Calculated properties

Task: estimate the rVV10 result for a neutral vacancy on the platinum sublattice (V_Pt) (next to 6 Se) in TiPt2SSe5 [P3m1, #156] (36-atom supercell, referenced to the pure elements).
Answer: formation energy 2.89 eV

Task: estimate the PBEsol result for an antimony-for-tellurium substitution (Sb_Te) (5-fold site) in a sheet of ordered Sn0.5Ge0.5Te (site fraction 1/18).
Answer: substitution energy 0.76 eV

Task: estimate the HSE06 result for the (010) surface of Au4Sn2Bi3 [C2/m] (6.3 Å film).
Answer: work function 4.24 eV

Task: estimate the WC result for a chromium-for-arsenic substitution (Cr_As) in luzonite Cu3AsS4 (site fraction 1/4).
Answer: density of states within about 0.4 eV of the Fermi level 0.301 states/eV per atom, spin polarisation near the Fermi level 18.04 %, net spin moment of the cell 1.094 μB and largest spin moment on one atom 1.569 μB

Task: estimate the r2SCAN result for the neutral hydrogen interstitial (H_i) in LaTa4O12 [Im-3m, #229] (34-atom supercell, referenced to the pure elements).
Answer: formation energy 2.62 eV

Task: estimate the r2SCAN result for ordered ZnS0.75Se0.25 [P6_3mc, #186].
Answer: lattice constant a 3.857 Å and lattice constant c 25.25 Å

Q: What does PBEsol give for the (11-20) surface of InGa2B2P5 [R3m] (7.3 Å film)?
A: The electron affinity is 4.50 eV.

Task: estimate the HSE06 result for the (0001) surface of Nb2W4Mo3 [P-3m1] (8.2 Å film).
Answer: density of states within about 0.2 eV of the Fermi level 0.552 states/eV per atom

Q: What does r2SCAN give for a niobium-for-copper substitution (Nb_Cu) in Ti4Cu2O [Fd-3m, #227] (site fraction 1/8)?
A: The substitution energy is 1.17 eV.

Task: estimate the HSE06 result for the (110) face of thallium hexafluorogermanate [Fm-3m, #225] (film 9.0 angstroms in thickness) (remark: doubtful: it includes the strain energy of another functional's geometry).
Answer: surface energy 0.09 J/m²

Q: What does r2SCAN+D3(BJ) give for a sheet of cadmium(II) bromide [R-3m, #166] (4L)?
A: The mean electron effective mass is 0.30 electron masses.

Q: What does r2SCAN give for the (101) face of MnFe2Ni3 [P4/mmm, #123] (film 9.5 angstroms in thickness)?
A: The computed band gap is 0.00 eV.

Q: What does PBEsol give for the (001) face of SrCa2Ir [Cmcm, #63] (film 9.2 angstroms in thickness)?
A: The surface energy is 0.52 J/m².

Q: What does SevenNet-0+D3(BJ) (machine-learned potential) give for a neutral vacancy on the chlorine sublattice (V_Cl) in a sheet of cobalt trichloride (32-atom simulation cell, Cl-rich chemical potentials)?
A: The formation energy is 0.82 eV.

Task: estimate the r2SCAN result for a neutral iodine antisite on the chlorine site (I_Cl) in Rb2ThCl2I4 [C2/m, #12] (36-atom supercell, referenced to the pure elements).
Answer: formation energy 1.19 eV

Q: What does r2SCAN give for CaLa2RhS2O4 [P-1, #2]?
A: The formation energy is -2.42 eV per atom.